Be2PN3 in Cmc21 by DD-RSH-CAM → computed minimum direct band gap 7.534 eV
AgBaP in P-6m2, -3% uniaxial deformation along [0001] by r2SCAN meta-GGA → E_strain 6.828 meV/atom, σ (uniaxial, tension positive) -2.679 GPa
Pb3CdSTe3 in R3m by r2SCAN0 → volume 30.6 Å³ per atom
Mo6N in P-31m by HSE12s → volume 14.0 Å³ per atom
BAl2PAs2 in I-4m2 by DFT-LDA → volume 18.4 Å³ per atom
GaInAs2 in R-3m by SOGGA → bulk resistivity × MFP, basal plane 7.884 10⁻¹⁶ Ω m², c-axis resistivity scaling figure of merit (ρ_0λ) 7.980 10⁻¹⁶ Ω m²
ZnCuSr2 in R3m by PET-OMat-S (machine-learned potential) → volume 32.7 Å³ per atom
Zn2MgSrH8 in Cmmm by GLLB-SC → average electron effective mass 0.42 mₑ
Cs2CaCd2Se4 in C2/m, -2% biaxial strain in the (010) plane by r2SCAN meta-GGA → volume 31.6 Å³ per atom
Nb2MoCN2 in I4/mmm by HSE06 hybrid DFT → electronic DOS in a window of about ±0.2 eV centered on the Fermi energy 0.363 states/eV per atom
SnCaCu2Se3S in Cm by r2SCAN meta-GGA → density 4.645 g/cc, avg. NN distance r_NN 2.431 Å, lattice parameter a 8.700 Å, b-axis lattice constant 8.484 Å, lattice parameter c 6.869 Å, β angle of the conventional unit cell 128.5 degrees
AlAsO4 in I41md by PET-OMat-S+D3(BJ) (machine-learned potential) → compression modulus 209 GPa; vs observed: AlAsO4 (trigonal, P3121): bulk modulus = 36 GPa